DFT results

rhombohedral LuCsS2 (R-3m) | r2SCAN meta-GGA | conduction-band effective mass: 0.45 m_0
cubic ordered Li2Se0.25S0.75 (Pm-3m) | DFT (PBEsol) | conduction-band effective mass: 0.39 m_0
tetragonal BiMgK (P4/nmm) | LDA (VWN) | conduction-band effective mass: 0.05 m_0
cubic AuK3O (Pm-3m), under biaxial strain of -1.5% in the (001) plane | DFT (PBEsol) (remark: doubtful) | conduction-band effective mass: 0.33 m_0
wurtzite BP | DFT (PBE) | conduction-band effective mass: 0.35 m_0; vs measured: BP (zincblende, F-43m): electron mass = 0.67 m_e (300 K)
antifluorite Li2Se, at 6 GPa | r²SCAN+D4 | conduction-band effective mass: 0.35 m_0
α-cristobalite SiO2 (P41212) | DFT (PBEsol) | conduction-band effective mass: 0.54 m_0; vs measured: SiO2 (amorphous): electron mass = 0.5 m_e (film, tunnelling effective mass, thermally grown thin oxide, Fowler-Nordheim tunnelling)
cubic Pb3CdF8 (Pm-3m) | DFT (PBEsol) | conduction-band effective mass: 1.54 m_0
tetragonal ZnPbS2 (P-4m2) | RPBE | conduction-band effective mass: 0.37 m_0
rhombohedral InNaS2 (R-3m) | DFT-LDA | conduction-band effective mass: 0.39 m_0
TiSiC2 (P3m1), +0.75% uniaxial strain along [11-20] | MS2 (remark: doubtful: the k-points may have missed a band edge, or a crossing of bands) | conduction-band effective mass: 0.31 m_0
ZnO (F-43m) | PBE+SOC | conduction-band effective mass: 0.14 m_0; vs measured: ZnO (hexagonal, P63mc): electron mass = 0.27 m_e (300 K)
rhombohedral NaNGeO (R3m) | DFT (PBEsol) | conduction-band effective mass: 0.28 m_0
rhombohedral YScN2 (R3m) | MS2 (remark: doubtful) | conduction-band effective mass: 0.88 m_0
antifluorite Li2Te, under uniaxial strain of +2.4% in the [111] direction | DFT (PBE) | conduction-band effective mass: 0.36 m_0
3C-SiC (F-43m), +1.8% shear strain between [001] and [110] | PBE+D2 (remark: doubtful) | conduction-band effective mass: 0.29 m_0; vs measured: unstrained SiC (3C, F-43m): electron mass = 0.32 m_e (conductivity)
chalcopyrite GaLiTe2, at 1 GPa | DFT-LDA | conduction-band effective mass: 0.44 m_0
tetragonal ordered Mg0.5Hg0.5S (P-4m2), under uniaxial strain of -1% in the [001] direction | RPBE+SOC | conduction-band effective mass: 0.17 m_0
B1 SrTe, under biaxial strain of +1.6% in the (001) plane | DFT (PBEsol) (remark: doubtful) | conduction-band effective mass: 0.35 m_0
trigonal HfSiC2 (P3m1), under uniaxial strain of +2% in the [1-100] direction | DFT-LDA | conduction-band effective mass: 0.32 m_0
tetragonal ordered In0.5Ga0.5BN2 (I-4) | DFT (PBEsol) | conduction-band effective mass: 0.41 m_0
rhombohedral ordered Ga0.5Al0.5N (R3m) | r2SCAN meta-GGA | conduction-band effective mass: 0.24 m_0
cubic ordered AlSb0.75As0.25 (P-43m) | DFT (PBEsol) | conduction-band effective mass: 0.17 m_0
dolomite MgCaC2O6, at 6 GPa | DFT (PBE) | conduction-band effective mass: 1.96 m_0
wurtzite BeS | LDA (VWN) | conduction-band effective mass: 0.41 m_0
B1 CaS | DFT (PBE) | conduction-band effective mass: 0.41 m_0
rhombohedral AlInCdO4 (R3m) | RPBE | conduction-band effective mass: 0.20 m_0
zinc-blende CdTe (F-43m), -2.4% biaxial strain in the (001) plane | DFT (PBE) | conduction-band effective mass: 0.05 m_0; vs measured: unstrained CdTe (F-43m): electron mass = 0.096 m_e (298 K, density-of-states)
cubic CsGeBr3 | PBE+D3(BJ)+SOC (remark: doubtful: the gap is so narrow that the bands may be inverted) | conduction-band effective mass: 0.05 m_0
antifluorite Rb2S (Fm-3m) | DFT (PBEsol) | conduction-band effective mass: 0.34 m_0
tetragonal PdK2Br4 (P4/mmm), under uniaxial strain of +3% in the [001] direction, other dimensions fixed | r2SCAN meta-GGA | conduction-band effective mass: 0.82 m_0
half-Heusler TiNiGe (F-43m) | MS2 | conduction-band effective mass: 0.83 m_0